At the SG4 level, the (110) surface of Ta5W4Pt [P4/mmm] (9.1 Å film) shows a work function of 4.7 eV.